1. Na2SrHgF8 (space group P2/m): r²SCAN nearest-neighbour bond length d(Hg–F) 2.09 Å, nearest-neighbour bond length d(Na–F) 2.33 Å, nearest-neighbour bond length d(Sr–F) 2.42 Å